{"formula": "H-covered Si(110) with one adatom bound to each topmost Si", "case": "etch step F2(g) → F (on the site's neighbour Si) + F (on the site's own Si), with the surface's Si-Si parted (the first reaction of F2 near the Si-Si back bond of (*Si)(*SiH)SiF2; once the site has reacted with 1 HF), lateral cell size: 1.25 nm²", "xc": "r²SCAN+rVV10", "Δμ_z per cell (surface with adsorbed products − initial surface, z pointing out of the surface) [e Å]": -0.08}